crystal & space group & theory & ΔH_mix relative to Ag2GeTe3 (Imm2) and Ag2SiTe3 (Imm2) [meV atom⁻¹] \\
\hline
Ag4SiGeTe6 & Cm, #8 & hybrid DFT (HSE06) & -0.443 \\